bare (0001) surface of α-Al₂O₃, ordered monolayer of the carboxylic acid C7HF5O2 (R-COOH → RCOO* + H*, R = pentafluorophenyl, H* on a surface anion) by BEEF-vdW on rev-vdW-DF2 geometries (remark: not checked against measurements; a small difference, which magnifies errors) => differential reaction energy per molecule from 2.56 to 3.41 molecules/nm² (negative = favorable) -3.1 eV
Sr+Sn co-substituted rocksalt AlN (cation-site fractions: 8.33% Sr, 8.33% Sn), fully relaxed, single Al₄₀Sr₄Sn₄N₄₈ SQS by r2SCAN+rVV10 => cell volume per cation 18.91 Å³
perovskite BaTiO3 with 1 K for Ba and 1 Ta for Ti in 8 formula units, one quasi-random cell, stress-free, space group Cm by r2SCAN+rVV10 (remark: not checked against measurements) => average bond length at the Ta sites 1.994 Å, length of the shortest bond to any tantalum atom 1.961 Å, Ta-site ECoN 6, maximum displacement of tantalum atoms from their ideal sites 0.08 Å, maximum displacement of oxygen atoms from their ideal sites 0.05 Å
alpha-NbO2 (I41/a), interstitial B by DD-RSH-CAM (remark: this charge state isn't settled) => d_min(B–O), q = +7 1.49 Å, d_min(B–O), q = +5 1.46 Å, d_min(B–O), q = +3 1.47 Å, d_min(B–O), q = +2 1.46 Å
interstitial O near the a-HfO₂/a-InGaZnO₄ interface, 3.8 Å from interface 1 on the amorphous HfO₂ side, 3 Hf neighbours at q = +2, 1 Ga, 2 Hf and 1 In neighbours at q = -2 by DFT-HSE06 (remark: one site in one model; the defect moves or rebonds away from this site) => net spin magnetic moment in charge state +2 0.00 μB, minimum bond length at the O atom (O–Hf bond), charge state +2 2.023 Å, IAO charge on the oxygen atom (q = +2) -0.79 e
monoclinic ZrO2 (P21/c), As on O's site, on the O site with 3 Zr neighbours at a mean 2.09 Å, net spin 0 μB at charge +7 and 1 μB at charge +6 by DFT-r2SCAN (remark: it has rearranged away from the named sites; one charge is never the lowest (negative U); an unsure charge correction; such values missed their lab check) => reorganization energy in charge state +7, from the optimized geometry of charge state +6 1.91 eV, Huang-Rhys parameter for charge state +7, from the relaxed geometry of charge state +6 55, effective phonon energy at charge +7, +7/+6 configuration coordinate 32 meV, reorganization energy in charge state +6, from the optimized geometry of charge state +7 1.98 eV, Huang-Rhys parameter for charge state +6, from the relaxed geometry of charge state +7 65, effective phonon energy at charge +6, +7/+6 configuration coordinate 28 meV
cubic diamond (carbon), oxygen-vacancy complex, net magnetization 3 μB (q = -1), 2 μB (q = -2) by HISS + one-dimensional multiphonon theory with HSE06 coupling (remark: the spin is unsure; a lower electronic state was found; such values missed their lab check badly, and real capture can be far faster) => electron-capture cross section of the -1 charge state at 300 K, direct multiphonon process 4.5e-19 cm²
indium phosphide (InP) (No. 216), ordered alloy with Si substituting for 1 of 8 In atoms, neutral In₇SiP₈ supercell, space group F-43m, (111)[11-2] shear, all other stress components relaxed by RPBE => true shear stress at a shear strain of 21% 2.76 GPa, true shear stress at a shear strain of 24.5% 3.03 GPa, true shear stress at a shear strain of 28% 3.24 GPa, true shear stress at a shear strain of 31.5% 3.37 GPa, true shear stress at a shear strain of 35% 3.39 GPa, true shear stress at a shear strain of 36.8% 3.37 GPa